Task: estimate the GAM result for K4InI3Br2 (C2/m, No. 12) (remark: doubtful: it includes the strain energy of another functional's geometry).
Answer: excess enthalpy over a mechanical mixture of I4/m K4InBr5 and I4/m K4InI5 8.097 meV atom⁻¹